Calculated properties

[transition-state theory on r2SCAN-D4//PBE0-D3(BJ)] gas-phase reaction Rh(hfac)(C2H4)2 + H2 → RhH(C2H4)2 + Hhfac, hfac: hexafluoroacetylacetonato (remark: not checked against measurements; the saddle lies below the separated products; oxidative addition wasn't searched): log10 k_eff (s⁻¹) per molecule at 100 Pa co-reactant pressure and 200 °C = -6.6, log10 k_eff (s⁻¹) per molecule at 100 Pa co-reactant pressure and 300 °C = -4.6, log10 k_eff (s⁻¹) per molecule at 100 Pa co-reactant pressure and 400 °C = -3.3
[ωB97X-D3(BJ)] gaseous TaF3(OH)⁺, singlet, cation of: trifluoro(hydroxo)tantalum: r(Ta-F) (center to ligand) = 1.815 Å, d(Ta–O) = 1.797 Å, θ(F–Ta–F) = 110 deg, angle F-Ta-O = 109 deg
[B2GP-PLYP-D3(BJ)//ωB97X-D3(BJ)] the gas-phase ion-pair formation e⁻ + Ga(CF3) → Ga⁺ + CF3⁻ + e⁻ (remark: not checked against measurements): thermochemical threshold Eth(0 K) = 7.04 eV
[RPBE ΔSCF on r2SCAN+rVV10 geometries] clean Co(0001), N atom (in C6H6N; bonded to H and C, and to 2 Co of the surface) of the adsorbed product of the step aniline → NHPh* + H* (aniline dissociates at a bond to H), coverage 1.19 per nm² (remark: not checked against measurements; the product may have lower forms): core-level N 1s binding-energy shift (relative to N bonded to 2 H and C in gaseous aniline, after adding the adsorbate-free surface's work function) = -2.25 eV
[transition-state theory on HSE06-D3(BJ)//r2SCAN+rVV10] otherwise H-passivated Si(001)-2×1 surface with non-rebonded SB steps, reaction SiH2Cl2(g) → SiH2Cl* + Cl* (dissociative adsorption) at two neighbouring atoms of a step's edge (bare Si and bare Si), 4.73 nm² cell (remark: r2SCAN+rVV10 missed its lab check on barriers; a spin crossing wasn't calculated): log10 of the rate constant in s⁻¹ from the adsorbed state at 800 °C = 11.0, log10 of the rate constant in s⁻¹ from the adsorbed state at 1000 °C = 11.2
[HSE06 on r2SCAN+rVV10 geometries] polar Pca2₁ phase of Hf0.5Zr0.5O2 with 3.12 cat.% Pb and compensating vacancies on 1.56% of O sites, stress-free, one quasi-random Zr16Hf15PbO63 cell (remark: not checked against measurements): theoretical band gap (counting any defect levels) = 4.26 eV
[DFT (r2SCAN)] amorphous indium-zinc oxide (1:3 In:Zn), Zn atom (bonded to 4 O; 3.85 Å from the defect) at an O vacancy holding two H (charge 0; as two H on metals; the missing O was bonded to 1 In and 3 Zn; nearest metals Zn at 1.9 Å, Zn at 2.1 Å, Zn at 2.2 Å, In at 2.3 Å and Zn at 3.0 Å) (remark: such values missed their lab check; a learned potential made the glass): ⁶⁷Zn C_Q = 24.9 MHz, EFG tensor asymmetry = 0.49
[ωB97X-D3(BJ)] the reactant complex of the gas-phase protolysis TiI4 + CH3CH(CH3)OH → Ti(CH3CH(CH3)O)I3 + HI, singlet: relative entropy at 298 K and 1 bar (vs. separated reactants) = -164.3 J/(mol K), Hirshfeld group charge Q of the atoms originating from the first reactant = -0.20 e
[rev-vdW-DF2] reaction ring-C6* → chain-C6* on Si-terminated C54-TiSi2(111), chain-C6: a chain of bare carbon atoms, ring-C6: a ring of bare carbon atoms (remark: not checked against measurements; the surface itself rearranges): reaction energy relative to isolated adsorbed species, without coadsorbate interactions = -0.86 eV
[RPBE//rev-vdW-DF2] SiH2OH adsorbed on Ru/Si-terminated CsCl-type RuSi(110) (remark: the same calculation in rev-vdW-DF2 missed its lab check): E_f [H2O(g)/SiH4(g)/H2(g) reference] = -1.43 eV
[r2SCAN+rVV10//rev-vdW-DF2] crystalline Cr(CO)6, molecular crystal, space group Pnma, 4 formula units per primitive cell (remark: the same calculation in rev-vdW-DF2 missed its lab check on differences between like compounds): static sublimation energy without vibrational contributions = 84.4 kJ mol⁻¹, latent heat of sublimation at 298 K = 79.6 kJ mol⁻¹
[optB88-vdW//rev-vdW-DF2] surface reaction Al(CH3)2* + TiF4* → Al(CH3)2F* + TiF3* on the Al-terminated γ-TiAl(110) surface (remark: the same calculation in rev-vdW-DF2 missed its lab check): barrier height from the separately adsorbed reactants = 0.45 eV
[harmonic transition-state theory on rev-vdW-DF2] RuCl4* + AlH3* → AlH3Cl* + RuCl3* on Ru(0001) (remark: this method missed its lab check on barriers; the saddle is only one stage's, and another may be higher; DFT didn't follow the whole path): log10 of the site-normalized forward rate constant in s⁻¹ at unit coverages, 200 °C = 8.3, log10 of the site-normalized forward rate constant in s⁻¹ at unit coverages, 300 °C = 9.1, log10 of the site-normalized forward rate constant in s⁻¹ at unit coverages, 400 °C = 9.6, log10 of the reverse rate coefficient in s⁻¹ per surface site at 300 °C, for unit coverages of the reacting species = 4.2
[r2SCAN ΔSCF on r2SCAN+rVV10 geometries] 4H-SiC(0001), with one H on each top Si atom, Ru atom (in H3O4Ru; bonded to 4 O, and to 2 Si and C of the surface) of reacted RuO4 (split into ORu (on C and Si) and 3 × OH (with H from the slab, on Si)), coverage 1.02 per nm² (remark: not checked against measurements; other products may be lower; less sure for a transition metal in a compound): shift in Ru 3d5/2 core ionisation energy relative to ruthenium attached to 4 O in RuO4 gas = -9.75 eV, Ru 3d5/2 BE shift, initial-state part (reference: Ru bonded to 4 O in gas-phase RuO4) = -7.21 eV, screening term in ΔEB(Ru 3d5/2) relative to Ru bound to 4 O in RuO4(g) = -2.54 eV
[B2GP-PLYP-D3(BJ)//ωB97X-D3(BJ)] the gas-phase dissociation Ta(O)Me3 → Ta(O)Me2 + CH3 (remark: not checked against measurements): bond dissociation energy at 0 K = 3.49 eV
[ωB97X-D3(BJ)] gaseous PtMe(cod)⁺, singlet, cation of: (1,5-cyclooctadiene)(methyl)platinum: Hirshfeld charge of the platinum atom = 0.54 e, methyl ligand Hirshfeld charge q(Me) = -0.04 e, Hirshfeld charge on the 1,5-cyclooctadiene ligand = 0.50 e
[LAK] Li3In2 [R-3m], r2SCAN structure: product of bulk resistivity and electron mean free path for current along a, with constant mean free path = 15.6 ×10⁻¹⁶ Ω m², ρλ along the c axis at constant λ = 21.7 ×10⁻¹⁶ Ω m², ρλ (constant λ, from direction-averaged σ) = 17.2 ×10⁻¹⁶ Ω m²
[DFT-PBEsol] amorphous InGaZnO4 with 6.9 OH per nm², band of the bend of OH bonded to Ga and In (the 3rd highest in wavenumber of 3 such; 2 modes per cell), 1.2 nm² cell (remark: not checked against measurements; one small patch, and a learned potential made the glass; rough, from few k-points): IR intensity per cell summed over both in-plane directions = 250 km/mol
[scalar-relativistic PBE0] free pair of neutral niobium and cesium atoms, lowest electronic state found, classical scattering by the repulsive part of the potential, by centre-of-mass energy (remark: not checked against measurements): diffusion cross-section Q⁽¹⁾ at E = 100 eV = 5.79 Å², diffusion cross-section Q⁽¹⁾ at E = 300 eV = 3.62 Å², diffusion cross-section Q⁽¹⁾ at E = 1000 eV = 1.95 Å², diffusion cross-section Q⁽¹⁾ at E = 3000 eV = 1.05 Å²
[harmonic transition-state theory on rev-vdW-DF2] CH3OH* → CH2OH* + H* on the Si-terminated Mo3Si(110) surface (remark: this method missed its lab check on barriers; the barrier may be too low, as DFT didn't follow the whole path): base-10 logarithm of the forward reaction rate constant in s⁻¹ at 200 °C = 0.0, base-10 logarithm of the forward reaction rate constant in s⁻¹ at 300 °C = 2.2, base-10 logarithm of the forward reaction rate constant in s⁻¹ at 400 °C = 3.8, log10 of the reverse rate coefficient in s⁻¹ per surface site at 300 °C, for unit coverages of the reacting species = 5.2, reactive sticking coefficient at 300 °C (log10) = -8.2
[HSE06 (partly with r2SCAN force constants) + T-matrix and Boltzmann transport] zinc blende InP, point defect Bi(P), neutral, 1e20 defects/cm³ (remark: the same calculation in r2SCAN missed its lab check): mean defect-induced phonon scattering rate at 0.5 THz = 0.15 ns⁻¹, mean defect-induced phonon scattering rate at 1 THz = 9.8 ns⁻¹, mean defect-induced phonon scattering rate at 1.5 THz = 90 ns⁻¹, mean defect-induced phonon scattering rate at 2 THz = 46 ns⁻¹, mean defect-induced phonon scattering rate at 3 THz = 41 ns⁻¹
[DFT (r2SCAN)] Cl substituting for Al at the Σ5 (310)[001] symmetric tilt grain boundary in θ-CuAl2, one solute atom per 0.91 nm² (remark: not checked against measurements): Rice-Wang embrittlement energy per solute atom, signed negative for embrittlers and positive for cohesion enhancers, solute at its lowest-energy site on either fracture surface = -2.04 eV, change in work of separation per area, solute in the most favourable surface site on either side of the fracture = -0.36 J/m^2, solute segregation energy to the free surface of CuAl2, substitutional bulk reference, most favourable site on either fracture surface (negative favours segregation) = -3.33 eV
[RPBE//rev-vdW-DF2] the reaction SiClN(CH3)2* → SiN(CH3)2* + Cl* on Co/Si-terminated CoSi(100) (remark: not checked against measurements): reaction energy relative to isolated adsorbed species, without coadsorbate interactions = 0.37 eV
[transition-state theory on ωB97M(2)//PBE0-D3(BJ)] gas-phase reaction GeCl3(NHiPr) → GeHCl3 + HN=CMe2 (remark: not checked against measurements): log10 of the first-order rate coefficient at the high-pressure limit, in s⁻¹, at 200 °C = -17.3, log10 of the first-order rate coefficient at the high-pressure limit, in s⁻¹, at 300 °C = -12.0, log10 of the first-order rate coefficient at the high-pressure limit, in s⁻¹, at 400 °C = -8.2